We ran r2SCAN on TaC in contact with In2AsP(110) and found that its interface energy E_int is 1.26 J m-2. We ran r²SCAN+rVV10 on Pt(111) on BaF2(110) (fluorite structure) and found that its vertical distance across the interface is 2.22 Å. When ZrGe(110) covered by Al(100), fit 4 is calculated with r²SCAN+rVV10, the ideal work of separation is 2.21 J m-2, the minimum interfacial distance is 2.58 Å and the work function of Al minus that of ZrGe is 0.655 eV. When KNbO3/La0.5Y0.5ScO3 on Ba0.5Sr0.5TiO3(001) is calculated with a dielectric-dependent hybrid + SOC, the Ev(KNbO3) - Ev(La0.5Y0.5ScO3) is 0.0726 eV, the calculated energy gap of KNbO3 is 2.94 eV and the calculated energy gap of La0.5Y0.5ScO3 is 6.35 eV. When SrGd2O4(001)/ferroelectric orthorhombic HfO2(110) is calculated with r²SCAN+rVV10 with HSE06 band edges (remark: 4f levels left out), the Ev(SrGd2O4) - Ev(HfO2) is 0.636 eV and the Ec(SrGd2O4) - Ec(HfO2) is -0.317 eV. When a SrxPb1−xSnO3 (x = 0.5)/Ba0.5Sr0.5Zr0.75Sn0.25O3 heterostructure grown on SrHf0.75Ti0.25O3(001) is calculated with a dielectric-dependent hybrid + SOC, the Ev(Sr0.5Pb0.5SnO3) - Ev(Ba0.5Sr0.5Zr0.75Sn0.25O3) is 1.00 eV, the calculated energy gap of Sr0.5Pb0.5SnO3 is 3.32 eV and the calculated energy gap of Ba0.5Sr0.5Zr0.75Sn0.25O3 is 6.15 eV. We ran HSE06 + SOC on an Al0.4375Ga0.5625As0.6875P0.3125/GaAs1−xPx (x = 0.1875) heterostructure grown on AlAs0.125P0.875(001) and found that its Ec(GaAs0.8125P0.1875) - Ec(Al0.4375Ga0.5625As0.6875P0.3125) is 0.181 eV, its Ev(Al0.4375Ga0.5625As0.6875P0.3125) - Ev(GaAs0.8125P0.1875) is -0.333 eV, its calculated energy gap of Al0.4375Ga0.5625As0.6875P0.3125 is 1.81 eV and its calculated energy gap of GaAs0.8125P0.1875 is 1.66 eV. We ran r2SCAN on HfGe2 in contact with Ge(110) and found that its interface energy E_int is 1.07 J m-2. When LaGaO3(001)/InAs(110) is calculated with r²SCAN+rVV10 with HSE06 band edges, the Ev(LaGaO3) - Ev(InAs) is -3.11 eV and the Ec(LaGaO3) - Ec(InAs) is 2.10 eV. We ran r²SCAN+rVV10 on Cs(111) covered by hexagonal Co(0001) and found that its ideal work of separation is 1.13 J m-2, its minimum interfacial distance is 3.19 Å and its work function of Co minus that of Cs is 2.96 eV. When Pm-3m LaPb3(110) on P21/m MoTe2(001) is calculated with r²SCAN+rVV10, the ideal work of separation is 0.867 J m-2, the minimum interfacial distance is 3.16 Å and the work function of LaPb3 minus that of MoTe2 is -1.50 eV. We ran r²SCAN+rVV10 with HSE06 band edges on a film of SrAg5(11-21) on RhF3(01-12) (remark: this method failed a lab check: a barrier's change between two metals on one substrate) and found that its barrier height ΦBn is 1.59 eV and its barrier height ΦBp is 1.61 eV. We ran r²SCAN+rVV10 on ZnGa2O4(110) covered by AlInAs2(100) [zincblende (110)], fit 2 and found that its ideal work of separation is 1.75 J m-2, its minimum interfacial distance is 1.81 Å and its interface dipole is -0.0162 eV. When an AgNbO3/K0.5Ag0.5Ta0.75Sb0.25O3 heterostructure grown on K0.5Ag0.5Ta0.75Sb0.25O3(001) is calculated with a dielectric-dependent hybrid + SOC, the Ev(AgNbO3) - Ev(K0.5Ag0.5Ta0.75Sb0.25O3) is 0.756 eV, the calculated energy gap of AgNbO3 is 2.28 eV and the calculated energy gap of K0.5Ag0.5Ta0.75Sb0.25O3 is 3.87 eV. When MgTe(10-10) covered by TeO2(100) is calculated with r²SCAN+rVV10, the ideal work of separation is 1.02 J m-2, the minimum interfacial distance is 2.03 Å and the interface dipole is -1.50 eV. We ran r²SCAN+rVV10 on GaS(0001) covered by MoSe2(0001) and found that its ideal work of separation is 0.269 J m-2, its minimum interfacial distance is 3.52 Å and its interface dipole is 0.0246 eV. When R-3m BaGeF6(01-12) on I4/mmm Li2CN2(101) is calculated with r²SCAN+rVV10, the ideal work of separation is 0.492 J m-2, the minimum interfacial distance is 1.91 Å and the interface dipole is 0.211 eV. We ran r²SCAN+rVV10 with HSE06 band edges on MgF2(101)/BaO2(110) and found that its Ev(MgF2) - Ev(BaO2) is -4.52 eV and its Ec(MgF2) - Ec(BaO2) is 1.26 eV. When BiTeBr on BiOI is calculated with r²SCAN+rVV10, the interlayer binding energy is 10.1 meV/Å², the d_interlayer is 3.60 Å and the interface dipole is 0.0132 eV. When WS2(0001) covered by Ti2InN(0001) is calculated with r²SCAN+rVV10 (remark: this method failed a lab check: work of separation), the ideal work of separation is 2.46 J m-2. We ran r²SCAN+rVV10 on Er2O2Se(01-11) covered by YPt2(110) (remark: this method failed a lab check: work of separation) and found that its ideal work of separation is 1.62 J m-2. When P3121 IrGe4(10-11) on Fdd2 Ba3P4(100) is calculated with r²SCAN+rVV10 with HSE06 band edges (remark: this method failed a lab check: a barrier's change between two metals on one substrate), the barrier height ΦBn is 0.562 eV and the barrier height ΦBp is 0.508 eV. When arsenopyrite-type FeAsTe is calculated with r2SCAN, the shear modulus G is 99 GPa and the E-modulus is 232 GPa. We ran r²SCAN+rVV10 on P42/nmc ZrO2(100) on Fd-3m Ge(111), fit 2 and found that its ideal work of separation is 1.02 J m-2, its minimum interfacial distance is 1.83 Å and its interface dipole is -2.09 eV. We ran r2SCAN on NaBiF4 (space group P4/mmm) and found that its shear modulus G is 29 GPa and its E-modulus is 76 GPa. We ran r²SCAN+rVV10 with HSE06 band edges on MgAl2C2(0001)/cubic SrZrO3(100) and found that its Ev(MgAl2C2) - Ev(SrZrO3) is 2.67 eV and its Ec(MgAl2C2) - Ec(SrZrO3) is 0.351 eV. When Pm-3m HoMg(110) on Pnnm RuAs2(010) is calculated with r²SCAN+rVV10 (remark: this method failed a lab check: work of separation), the ideal work of separation is 2.66 J m-2. We ran r²SCAN+rVV10 with HSE06 band edges on monolayer GaS on TaC(100) (remark: this method failed a lab check: a barrier's change between two contacts, against spectra) and found that its barrier height ΦBn is 0.314 eV and its barrier height ΦBp is 2.96 eV. When Fddd InOF(101) on Imma Zn2SnO4(100) [spinel (110)] is calculated with r²SCAN+rVV10 with HSE06 band edges, the Ev(InOF) - Ev(Zn2SnO4) is -0.539 eV and the Ec(InOF) - Ec(Zn2SnO4) is -0.212 eV. When R3m RbIO3(11-20) on P-4m2 AlGaAs2(112) [zincblende (110)], fit 2 is calculated with r²SCAN+rVV10 with HSE06 band edges, the Ev(RbIO3) - Ev(AlGaAs2) is -2.99 eV and the Ec(RbIO3) - Ec(AlGaAs2) is -1.16 eV. We ran r²SCAN+rVV10 on CuGaSe2(110) covered by Sr2Nb2O7(010) and found that its ideal work of separation is 0.797 J m-2, its minimum interfacial distance is 1.95 Å and its interface dipole is -1.17 eV. When InN(0001)A covered by Nb3Ge(111) is calculated with r²SCAN+rVV10, the minimum interfacial distance is 1.98 Å and the interface dipole is 0.688 eV.